{"formula": "Mg2S8Ti3Y", "sg": "R-3m", "xc": "r²SCAN", "shortest Mg–S distance [Å]": 2.44, "shortest Ti–S distance [Å]": 2.51, "shortest Y–S distance [Å]": 2.69}
{"formula": "MgRhSc2", "sg": "P4/mmm", "xc": "r²SCAN", "shortest Sc–Rh distance [Å]": 2.79, "shortest Sc–Mg distance [Å]": 3.18}